DFT results

Task: estimate the DD-r²SCANH result for K2NiF4-type ZrBa2O4.
Answer: theoretical widest DOS gap near the Fermi level EF 5.463 eV and theoretical energy of the lowest unoccupied state relative to the highest occupied state 5.463 eV